r2SCAN predicts that antimony incorporated on the tellurium sublattice (site 3 of 6) in Hg2ZnTe3 [P1, No. 1] (substitution level 1/12) has a lattice constant a of 4.483 Å, a lattice constant b of 7.882 Å, a lattice constant c of 11.99 Å, a mean distance from the doped site to its 4 nearest neighbours of 2.664 Å and a change in volume per atom of -0.491 %.
HSE06 gives a sheet of CrSiTe3 an electron affinity of 4.25 eV.
LAK gives neutral silicon on the niobium site in NbSi2 [P3212, No. 153] (niobium-rich, 27 atoms/cell) (remark: doubtful: it includes the strain energy of another functional's geometry) a defect formation energy of 5.68 eV.
PBEsol predicts that a (010)-oriented surface of TiNiS2 [Imm2, No. 44] (5.6-Å-thick slab) has a work function of 4.81 eV.
vdW-DF2 predicts that a (001)-oriented surface of tetragonal LaNbO4 (5.7-Å-thick slab) has an electron affinity of 3.07 eV.
HSEsol predicts that Bi substituting for Cd in ZnCdTe2 [P-4m2] (25% Bi) has a calculated widest gap near the Fermi level of 0.768 eV and a calculated gap between filled and empty levels of 0.000 eV.
HSE06@PBE predicts that an atomically thin sheet of ordered Hf0.5Zr0.5Se2 [P21/m, No. 11] (2-layer stack) (remark: doubtful: the step to a band edge, which was taken from another method's bands, may not hold here) has an ionization energy of 5.88 eV.
LDA gives nitrogen incorporated on the oxygen sublattice (site 1 of 3) in Ta2O5 [Cmmm, No. 65] (substitution level 1/20) a calculated widest gap near the Fermi level of 1.253 eV and a calculated gap between filled and empty levels of 0.421 eV. In the lab, undoped Ta2O5 (phase not stated) shows a band gap of 4.0 eV.
PBE gives the (110) surface of MgZnO2 [P4/mmm] (6.4 Å film) an electron affinity of 3.42 eV.
PBEsol gives carbon incorporated on the nitrogen sublattice (site 2 of 3) in HfNb5N6 [P-6m2, No. 187] (doped with 5.56% carbon) a lattice constant a of 2.985 Å, a lattice constant c of 16.47 Å, a mean distance from the doped site to its 6 nearest neighbours of 2.197 Å and a change in volume per atom of 0.303 %.
PBEsol gives matlockite-type BaFCl [P4/nmm] a calculated band gap of 5.24 eV.
PBEsol predicts that a (010)-oriented surface of ordered PbS0.2Se0.4Te0.4 [R3m, No. 160] (4.4-Å-thick slab) has a calculated smallest direct gap of 1.451 eV.
r2SCAN gives a neutral vacant silicon site (next to 2 Ge and 2 Sn) in SnGeSi4 [P21, No. 4] (supercell size: 24 atoms) a mean outward shift of the defect site's first shell of neighbours of -0.182 Å and a largest shift of a host atom of 0.391 Å.
r2SCAN predicts that the (11-20) surface of In5As2Sb3 [R3m] (6.7 Å film) has an electron affinity of 4.36 eV.
PBEsol gives an atomically thin sheet of SnPbO2 an electron affinity of 2.17 eV.
r²SCAN+D3(BJ) predicts that an atomically thin sheet of Bi3SbSeTe5 [Cm, No. 8] (3-layer stack) has a mean electron mass of 0.13 m_e.